Computed values

HSE06 on r2SCAN+rVV10 geometries predicts that Hf₀.₅Zr₀.₅O₂:(La,Cl) in the polar Pca2₁ phase, 6.25% cation-site La and 3.12% anion-site Cl (zero stress, one Hf₁₅Zr₁₅La₂O₆₂Cl₂ SQS supercell, best unconstrained minimum-energy path found for switching 32 f.u.) (remark: not checked against measurements) has an energy barrier to polarisation reversal, ΔEb of 44.7 meV per formula unit.
r2SCAN+rVV10 predicts that polar orthorhombic HfO₂ with Ti substituting for 6.25% of the cations (biaxially strained (+2%) (001) film, single Hf₃₀Ti₂O₆₄ SQS, coherent polarization reversal by exchange of the polar and nonpolar spacer layers) (remark: not checked against measurements; the path passes a structure below both polar states; probably an upper bound) has an energy barrier to polarisation reversal, ΔEb of 9.9 meV per formula unit.
LDA gives polar orthorhombic ZrO₂ with Sn substituting for 6.25% of the cations (biaxially strained (0%) (001) film, single Zr₃₀Sn₂O₆₄ SQS, coherent polarization reversal by exchange of the polar and nonpolar spacer layers) (remark: not checked against measurements) an energy barrier to polarisation reversal, ΔEb of 37.6 meV per formula unit, a reaction energy of polarization switching, E_final − E_initial, without dopant rearrangement of 0.0 meV per formula unit and a Ps = ΔP/2 along the c axis of 54.8 μC/cm2.
PBEsol gives La-substituted polar orthorhombic HfO₂ with La on 6.25% of cation sites and 1.56% of the O sites vacant to compensate it ((111) thin film, in-plane biaxial strain -1%, one Hf₃₀La₂O₆₃ quasirandom supercell, homogeneous ferroelectric switching with the path passing through the tetragonal polymorph) (remark: not checked against measurements; the tetragonal structure is distorted) an energy barrier to polarisation reversal, ΔEb of 72.9 meV per formula unit, a reaction energy of polarization switching, E_final − E_initial, without dopant rearrangement of 45.9 meV per formula unit and a Ps = ΔP/2 along the c axis of 49.4 μC/cm2.
r2SCAN gives (Ca, Si)-codoped w-GaN with Ca on 8.33% and Si on 8.33% of cation sites ((0001) epitaxial film, biaxial strain of -2%, alloy modelled by one Ga₄₀Ca₄Si₄N₄₈ SQS, spatially uniform P reversal passing through hexagonal BN-like layers) (remark: not checked against measurements) an energy barrier to polarisation reversal, ΔEb of 616.1 meV per formula unit, a reaction energy of polarization switching, E_final − E_initial, without dopant rearrangement of -0.4 meV per formula unit and a Ps = ΔP/2 along the c axis of 139.8 μC/cm2.
r2SCAN predicts that polar orthorhombic HfO₂ (space group Pca2_1) with 3.12% of the cations replaced by Sc and 3.12% by V (zero stress, single Hf₃₀ScVO₆₄ SQS, homogeneous polarization switching via the tetragonal phase) (remark: not checked against measurements) has an energy barrier to polarisation reversal, ΔEb of 61.0 meV per formula unit, a reaction energy of polarization switching, E_final − E_initial, without dopant rearrangement of -1.2 meV per formula unit and a Ps = ΔP/2 along the c axis of 47.7 μC/cm2.
r2SCAN+rVV10 predicts that polar orthorhombic HfO₂ (space group Pca2_1) with 6.25% of the cations replaced by La and 6.25% by Nb ((001) film, in-plane biaxial strain +2%, a single quasi-random Hf₂₈La₂Nb₂O₆₄ configuration, best (lowest) unconstrained path found for reversing P in 32 f.u.) (remark: not checked against measurements; the path passes a structure below both polar states) has an energy barrier to polarisation reversal, ΔEb of 8.8 meV per formula unit.
r2SCAN gives polar orthorhombic (Pca21) ZrO2 with Si on 3.12% of the cation sites and Sn on 3.12% of the cation sites (stress-free, one quasi-random Zr30SiSnO64 cell, uniform polarization reversal with oxygen crossing the cation planes, through Pbcm) (remark: not checked against measurements) an energy barrier to polarisation reversal, ΔEb of 157.4 meV per formula unit, a reaction energy of polarization switching, E_final − E_initial, without dopant rearrangement of -5.2 meV per formula unit and a Ps = ΔP/2 along the c axis of 81.6 μC/cm2.